DFT results

The initial uptake of bis(tert-butylimido)bis(dimethylamido)molybdenum after the inhibitor bis(dimethylamino)dimethylsilane (100 Pa; a full layer wherever it stays) on clean Mo(110) surface versus an a-SiO2 surface with 4.1 OH groups per nm² (precursor partial pressure 10 Pa) was studied in transition-state theory on optB88-vdW//r2SCAN+rVV10 (no better than guessing on published processes) (remark: r2SCAN+rVV10 missed its lab check on sticking probabilities; first steps on ideal surfaces, not a film's selectivity; one patch of a glass that a learned potential made; the slab has a lower form; this approach missed its lab check on selectivity; uptake on Mo(110) is rough; uptake on SiO2 is rough), where its decadic logarithm of the uptake rate ratio r(Mo(110))/r(SiO2) at 150 °C equals -28.2, its decadic logarithm of the uptake rate ratio r(Mo(110))/r(SiO2) at 250 °C equals -22.5 and its decadic logarithm of the uptake rate ratio r(Mo(110))/r(SiO2) at 350 °C equals -18.7.